Calculated properties

* hydroxylated α-cristobalite SiO2(101) (single silanols, 4.9 OH/nm²), band of the bend of OH bonded to Si (the lower in wavenumber of 2 such; one mode per cell) at the reacting site after the step O-HfCl3* + NH3 → O-HfCl2(NH2)* + HCl (earlier: HfCl4 binds at O-H and loses Cl as HCl), 1.6 nm² cell: r2SCAN+rVV10 (remark: not checked against measurements; the product may have lower forms) IR intensity per cell with the field normal to the surface 110 km/mol
* Si(110) surface with all other sites capped by H, band of the bend of SiH bonded to three Si (4 modes per cell) at the reacting site after the step SiH3CH3(g) → SiH3* + CH3* (at two bonded surface atoms (bare Si and bare Si)), 1.3 nm² cell: DFT-PBEsol (remark: not checked against measurements; the product may have lower forms; rough, from few k-points) IIR per cell (in-plane, x + y) 990 km/mol